r²SCAN+rVV10 run on Bi3 Ca1 (Cmcm) finished: minimum Bi–Bi interatomic distance = 3.15 Å, nearest-neighbour Ca–Bi distance = 3.31 Å
r²SCAN+rVV10 run on Cl8 In2 Sr3 (C2/m) finished: calculated minimum direct band gap = 3.97 eV
r2SCAN meta-GGA run on Fe1 Ni3 Ti8 (P4/mmm) (remark: metallic, and in good metals electrons carry most of the heat) finished: bulk modulus divided by modulus of rigidity = 2.28, longitudinal sound velocity vL = 6.42 km/s, shear-wave speed cs = 3.38 km/s, average sound velocity = 3.78 km/s, Debye temperature TD = 463 K, minimum lattice thermal conductivity κ_min = 1.2 W m⁻¹ K⁻¹
r²SCAN+rVV10 run on Ba2 Sc1 Se6 Zr1 (Fm-3m) finished: reflectivity at 450 nm = 37 %, reflectivity at 550 nm = 30 %, reflectivity at 633 nm = 30 %, reflectivity at 650 nm = 30 %
r2SCAN meta-GGA run on Mo2 Ni1 P3 (C2/m) finished: D(EF) = 0.46 per eV per atom
r2SCAN meta-GGA run on Al3 Ge2 Mn1 Sc3 (P-62m) finished: mean atomic volume = 17.4 Å^3/atom
r2SCAN meta-GGA run on Mg2 Mn1 N2 (C2/m) finished: linear pressure coefficient of Eg = 20.2 meV/GPa, calculated change in band gap per unit volumetric strain = -1.94 eV, calculated change in the smallest direct energy gap per unit volumetric strain = -1.28 eV, d(log moment)/d(log volume) = 0.35, bulk modulus B = 95.7 GPa
r²SCAN+rVV10 run on 1T-SnSe2 finished: ab-plane effective electron mass = 0.31 m₀, electron effective mass along [001] = 0.49 m₀ [measured: electron mass 0.4 m_e (single crystal, effective mass, n-type, uncertainty 0.2), electron mass 2.9 m_e (trigonal, density-of-states)]
r2SCAN meta-GGA run on Cu1 La1 Mg3 (P21/m) finished: volume-specific absorption cross-section σ_abs/V of a small sphere in H₂O (400–700 nm) = 20 μm²/μm³, volume-specific absorption cross-section σ_abs/V of a small sphere in H₂O (700–1350 nm) = 3.9 μm²/μm³
r²SCAN+rVV10 run on Ba1 Na2 S4 Sn1 (I-42m) finished: basal-plane hole effective mass = 1.3 m₀, effective hole mass along the crystallographic c axis = 2.0 m₀
r²SCAN+U+rVV10 run on MnO2 (R-3m) finished: ab-plane effective electron mass = 0.92 m₀, electron effective mass along [001] = 2.0 m₀
r2SCAN meta-GGA run on Ca2 Ga4 Ge1 Pt3 (P-4m2) finished: L* (CIELAB colour) = 85, CIELAB a* = -3, color parameter b* = 10, C*ab = 10